DFT results

We ran r²SCAN on WReS4 (space group P-6m2) and found that its net magnetic moment is 0.15 μB per atom.